Computed values

MoP [P-6m2], WC-type structure, in shear on (0001) along [2-1-10], other stresses relaxed | RPBE (remark: past the first instability in r2SCAN) | true shear stress (at 24.5% shear strain) 25.0 GPa | true shear stress (at 28% shear strain) 25.2 GPa | true shear stress (at 31.5% shear strain) 24.5 GPa
GaSb [F-43m, cubic], fully relaxed (110)[1-10] shear deformation | PBEsol | true shear stress (at 21% shear strain) 3.41 GPa | true shear stress (at 24.5% shear strain) 3.53 GPa | true shear stress (at 28% shear strain) 3.49 GPa | true shear stress (at 31.5% shear strain) 3.34 GPa